First-principles data

According to optB88-vdW, Na substituting for Sc in Sc6WO12 (R-3) (8.33% Na) has a M_tot per cell of 2 Bohr magnetons and a maximum spin magnetic moment on a single atom of 0.502 Bohr magnetons.
According to PBEsol+U, Ca substituting for La in LiLa2FeO6 (R-3) (1 in 8) (remark: not the ground state) has a M_tot per cell of 12.97 Bohr magnetons and a maximum spin magnetic moment on a single atom of 2.709 Bohr magnetons.
At the DFT (r2SCAN) level, neutral antisite lithium on the selenium sublattice in RbLiSe (P4/nmm, tetragonal) (simulation box of 24 atoms) shows a M_tot per cell of 1 Bohr magnetons and a maximum spin magnetic moment on a single atom of 0.034 Bohr magnetons.
According to DFT (PBEsol), a neutral Zn vacancy (next to 3 Se and 1 Te) in Cd4Zn2Se5Te (Cm) (36-atom cell) (remark: doubtful: the moment doesn't fit the electron count, so bands are partly filled on this k-mesh) has a M_tot per cell of 0.754 Bohr magnetons and a maximum spin magnetic moment on a single atom of 0.127 Bohr magnetons.
According to LDA+SOC, gallium at the tin position in Fe2MnSnN (P4/mmm, tetragonal) (12.5% Ga doping) has a M_tot per cell of 6.701 Bohr magnetons, a maximum spin magnetic moment on a single atom of 0.768 Bohr magnetons and a highest atom-resolved orbital moment m_L in absolute value of 0.031 Bohr magnetons.
At the r²SCAN+rVV10 level, nickel at the iridium position in Mg2IrInO6 (R3, rhombohedral) (on 1 of 4 sublattice sites) (remark: not the ground state) shows a M_tot per cell of 7 Bohr magnetons and a maximum spin magnetic moment on a single atom of 1.089 Bohr magnetons.
At the vdW-DF level, iridium at the rhodium position (site 1 of 5) in Rh12CoNi3 (P4/mmm, tetragonal) (8.33% Ir doping) (remark: doubtful) shows a M_tot per cell of 7.562 Bohr magnetons.
At the SCAN+rVV10 level, Ni substituting for Rh in RhTe6I3 (R-3c) (1 in 4) shows a M_tot per cell of 1.002 Bohr magnetons and a maximum spin magnetic moment on a single atom of 0.872 Bohr magnetons.
At the BEEF-vdW level, molybdenum at the zinc position in stannite-type Cu2ZnSiTe4 (on 1 of 4 sublattice sites) (remark: doubtful: the moment doesn't fit the electron count, so bands are partly filled on this k-mesh) shows a M_tot per cell of 1.851 Bohr magnetons and a maximum spin magnetic moment on a single atom of 1.275 Bohr magnetons.
At the DFT (PBEsol) level, Zr substituting for V in BaMgAg2V2O8 (P-3) (16.7% Zr) (remark: doubtful) shows a M_tot per cell of 0.186 Bohr magnetons and a maximum spin magnetic moment on a single atom of 0.148 Bohr magnetons.
According to DFT (r2SCAN), molybdenum at the tin position in cassiterite (tin dioxide) (on 1 of 8 sublattice sites) has a M_tot per cell of 1.97 Bohr magnetons and a maximum spin magnetic moment on a single atom of 1.651 Bohr magnetons.
According to DFT (PBEsol), neutral antisite copper on the nickel sublattice in PdNiCu (I4mm, tetragonal) (simulation box of 27 atoms) (remark: doubtful) has a M_tot per cell of 5.162 Bohr magnetons.
At the r²SCAN-L level, tin at the iron position in LiMgFeO3 (C2, monoclinic) (on 1 of 8 sublattice sites) shows a M_tot per cell of 4.009 Bohr magnetons and a maximum spin magnetic moment on a single atom of 3.892 Bohr magnetons.
According to rVV10, Cd substituting for In (site 2 of 7) in In7GaSe6S2 (P3m1) (1 in 21) (remark: doubtful: the moment doesn't fit the electron count, so bands are partly filled on this k-mesh) has a M_tot per cell of 0.556 Bohr magnetons and a maximum spin magnetic moment on a single atom of 0.056 Bohr magnetons.
At the DFT (r2SCAN) level, a neutral missing aluminum atom in SrAl2As2 (P6_3/mmc, hexagonal) (simulation box of 40 atoms) (remark: doubtful) shows a M_tot per cell of 1 Bohr magnetons.
At the TASK level, a neutral missing aluminum atom (site 3 of 3) in Ga3Al4BN8 (Cm, monoclinic) (simulation box of 32 atoms) (remark: doubtful: the cell, or its vacuum, may be too small for this result) shows a M_tot per cell of 1 Bohr magnetons and a maximum spin magnetic moment on a single atom of 0.376 Bohr magnetons.
At the mBEEF level, a neutral missing selenium atom (next to 2 Cr and 1 Nb) in a sheet of NbCr2Se6 (simulation box of 27 atoms) (remark: doubtful) shows a M_tot per cell of 16.63 Bohr magnetons.
According to r²SCAN+rVV10, zinc at the palladium position in CoPdNi2 (P-6m2, hexagonal) (on 1 of 9 sublattice sites) (remark: doubtful) has a M_tot per cell of 33.84 Bohr magnetons.
According to DFT (PBEsol), sulfur at the arsenic position (site 3 of 5) in In2Ga6As5Sb3 (P3m1, trigonal) (on 1 of 15 sublattice sites) (remark: doubtful) has a M_tot per cell of 0.497 Bohr magnetons and a maximum spin magnetic moment on a single atom of 0.038 Bohr magnetons.
At the DFT (PBEsol) level, a neutral nitrogen interstitial in InGa6N7 (R3, rhombohedral) (simulation box of 28 atoms) shows a M_tot per cell of 1 Bohr magnetons and a maximum spin magnetic moment on a single atom of 0.197 Bohr magnetons.
At the DFT (PBEsol) level, zirconium at the aluminum position (site 1 of 2) in strontium dialuminate (SrAl4O7) (C2/c, monoclinic) (on 1 of 8 sublattice sites) shows a M_tot per cell of 0.944 Bohr magnetons.
At the HSE06+D3(BJ) level, Be substituting for Ga in beta-GaSe (P63/mmc) (1 in 16) (remark: doubtful) shows a M_tot per cell of 0.500 Bohr magnetons and a maximum spin magnetic moment on a single atom of 0.080 Bohr magnetons.
At the hybrid DFT (HSE06) level, a neutral Y vacancy (site 1 of 2) in SrY2Te4 (P2/m) (28-atom cell) (remark: doubtful) shows a M_tot per cell of 1 Bohr magnetons and a maximum spin magnetic moment on a single atom of 0.137 Bohr magnetons.
At the vdW-DF-cx level, Ge substituting for Ga (site 1 of 2) in InGaAlP3 (Pm) (1 in 4) (remark: doubtful) shows a M_tot per cell of 0.308 Bohr magnetons and a maximum spin magnetic moment on a single atom of 0.063 Bohr magnetons.
According to M06-SX, neutral antisite mercury on the selenium sublattice (site 2 of 2) in Hg3SeTe2 (P3m1, trigonal) (simulation box of 36 atoms) (remark: doubtful) has a M_tot per cell of 0.000 Bohr magnetons.
According to PBEsol+SOC, rhodium at the aluminum position (next to 1 N) in Al6C3N2 (R-3m, rhombohedral) (on 1 of 24 sublattice sites) (remark: doubtful: the moment doesn't fit the electron count, so bands are partly filled on this k-mesh) has a M_tot per cell of 0.678 Bohr magnetons, a maximum spin magnetic moment on a single atom of 0.320 Bohr magnetons and a highest atom-resolved orbital moment m_L in absolute value of 0.034 Bohr magnetons.
According to r²SCAN+rVV10, P substituting for O in anatase TiO2 (I41/amd) (1 in 20) has a M_tot per cell of 1 Bohr magnetons and a maximum spin magnetic moment on a single atom of 0.445 Bohr magnetons.
According to r²SCAN+D3(BJ), a neutral missing gallium atom (site 1 of 3) in In5Ga3Se5S3 (P3m1, trigonal) (simulation box of 48 atoms) (remark: doubtful: the moment doesn't fit the electron count, so bands are partly filled on this k-mesh) has a M_tot per cell of 0.625 Bohr magnetons and a maximum spin magnetic moment on a single atom of 0.053 Bohr magnetons.
According to rSCAN, copper at the manganese position in cesium tetrachloromanganate(II) (Cs2MnCl4) (C2/m, monoclinic) (on 1 of 4 sublattice sites) has a M_tot per cell of 4 Bohr magnetons and a maximum spin magnetic moment on a single atom of 4.396 Bohr magnetons.
At the DFT (r2SCAN) level, a neutral missing gallium atom (site 4 of 6) in Ga6Al2NP7 (Pm, monoclinic) (simulation box of 32 atoms) (remark: doubtful: the moment doesn't fit the electron count, so bands are partly filled on this k-mesh) shows a M_tot per cell of 1.667 Bohr magnetons and a maximum spin magnetic moment on a single atom of 0.660 Bohr magnetons.
According to vdW-DF, hafnium at the niobium position in cesium hexachloroniobate(V) (CsNbCl6) (R-3m, rhombohedral) (on 1 of 4 sublattice sites) has a M_tot per cell of 0.981 Bohr magnetons and a maximum spin magnetic moment on a single atom of 0.120 Bohr magnetons.
According to DFT (PBEsol), chlorine at the oxygen position (6-fold site) in Ba2Lu2O5 (P4/mmm, tetragonal) (on 1 of 20 sublattice sites) (remark: doubtful) has a M_tot per cell of 0.111 Bohr magnetons and a maximum spin magnetic moment on a single atom of 0.005 Bohr magnetons.